Simulation summary

r²SCAN shifted to the HSE06 gap predicts that Na$_4$KF$_5$ (space group C2/m) has a refractive index at long wavelengths of 1.35, an electronic permittivity of 1.82, a refractive index at 589 nm of 1.36, a birefringence at long wavelengths of 0.002, a birefringence at 589 nm of 0.002 and a Abbe number of 100.
r²SCAN+rVV10 shifted to the HSE06 gap gives AgBaSeBr (space group R$\bar{3}$m) a refractive index at long wavelengths of 2.21, an electronic permittivity of 4.90, a refractive index at 589 nm of 2.37, a birefringence at long wavelengths of 0.066, a birefringence at 589 nm of 0.121 and an onset of direct absorption at 1 per μm of 2.50 eV.
r²SCAN+U+rVV10 shifted to the HSE06 gap gives InCoCl$_6$ (space group C2) a refractive index at long wavelengths of 1.98, an electronic permittivity of 3.93, a refractive index at 589 nm of 2.06, a birefringence at long wavelengths of 0.056, a birefringence at 589 nm of 0.064 and a Abbe number of 16.
r²SCAN shifted to the HSE06 gap gives BeKAs (space group P$\bar{6}$m2) a refractive index at long wavelengths of 2.48, an electronic permittivity of 6.14, a refractive index at 589 nm of 2.83, a birefringence at long wavelengths of 0.438, a birefringence at 589 nm of 0.742 and an onset of direct absorption at 1 per μm of 2.60 eV.
r²SCAN shifted to the HSE06 gap gives Na2CdHfO4 (space group P2/m) a refractive index at long wavelengths of 1.89, an electronic permittivity of 3.56, a refractive index at 589 nm of 1.92, a birefringence at long wavelengths of 0.111, a birefringence at 589 nm of 0.123 and a Abbe number of 34.
r²SCAN+rVV10 shifted to the HSE06 gap predicts that C5H6OS (space group P212121) has a refractive index at long wavelengths of 1.76, an electronic permittivity of 3.11, a refractive index at 589 nm of 1.80, a birefringence at long wavelengths of 0.156, a birefringence at 589 nm of 0.172 and a Abbe number of 26.
r²SCAN shifted to the HSE06 gap predicts that K$_2$Cu$_3$Se$_4$O$_{12}$ (space group P$\bar{1}$) has a refractive index at long wavelengths of 1.83, an electronic permittivity of 3.37, a refractive index at 589 nm of 1.88, a birefringence at long wavelengths of 0.142, a birefringence at 589 nm of 0.169 and a Abbe number of 27.
r²SCAN shifted to the HSE06 gap predicts that GdBaLiS$_3$ (space group C2/m) has a refractive index at long wavelengths of 2.26, an electronic permittivity of 5.11, a refractive index at 589 nm of 2.38, a birefringence at long wavelengths of 0.074, a birefringence at 589 nm of 0.089 and a Abbe number of 14.
r²SCAN shifted to the HSE06 gap gives Cs$_3$BiP$_2$O$_8$ (space group P$\bar{3}$m1) a refractive index at long wavelengths of 1.74, an electronic permittivity of 3.02, a refractive index at 589 nm of 1.76, a birefringence at long wavelengths of 0.013, a birefringence at 589 nm of 0.013 and a Abbe number of 46.
r²SCAN+rVV10 shifted to the HSE06 gap gives VSBr (space group P2$_1$/m) a refractive index at long wavelengths of 2.66, an electronic permittivity of 7.07, a refractive index at 589 nm of 3.20, a birefringence at long wavelengths of 0.486, a birefringence at 589 nm of 1.433 and an onset of direct absorption at 1 per μm of 1.51 eV.
r²SCAN shifted to the HSE06 gap gives lithium disilicate (space group Pbcn) a refractive index at long wavelengths of 1.54, an electronic permittivity of 2.39, a refractive index at 589 nm of 1.55, a birefringence at long wavelengths of 0.012, a birefringence at 589 nm of 0.013 and a Abbe number of 82. Experimentally, Li2Si2O5 (phase not stated) has a refractive index of 1.55.
r²SCAN shifted to the HSE06 gap predicts that ZnLi$_2$SiSe$_4$ (space group I$\bar{4}$) has a refractive index at long wavelengths of 2.27, an electronic permittivity of 5.14, a refractive index at 589 nm of 2.37, a birefringence at long wavelengths of 0.019, a birefringence at 589 nm of 0.030 and a Abbe number of 16.
r²SCAN shifted to the HSE06 gap predicts that Np$_3$KO$_9$ (space group Pm) has a refractive index at long wavelengths of 2.08, an electronic permittivity of 4.34, a refractive index at 589 nm of 2.18, a birefringence at long wavelengths of 0.123, a birefringence at 589 nm of 0.146 and an onset of direct absorption at 1 per μm of 2.71 eV.
r²SCAN+U+rVV10 shifted to the HSE06 gap gives Fe2InI6Cl2 (space group P1) a refractive index at long wavelengths of 2.21, an electronic permittivity of 4.87, a refractive index at 589 nm of 2.59, a birefringence at long wavelengths of 0.129, a birefringence at 589 nm of 0.313 and an onset of direct absorption at 1 per μm of 1.51 eV.
r²SCAN+rVV10 shifted to the HSE06 gap gives Cs6IBr5 (space group C2/m) a refractive index at long wavelengths of 1.64, an electronic permittivity of 2.68, a refractive index at 589 nm of 1.66, a birefringence at long wavelengths of 0.000, a birefringence at 589 nm of 0.000 and a Abbe number of 35.
r²SCAN+rVV10 shifted to the HSE06 gap predicts that FrCeCdTe3 (space group Cmcm) has a refractive index at long wavelengths of 2.33, an electronic permittivity of 5.45, a refractive index at 589 nm of 2.47, a birefringence at long wavelengths of 0.109, a birefringence at 589 nm of 0.141 and an onset of direct absorption at 1 per μm of 3.33 eV.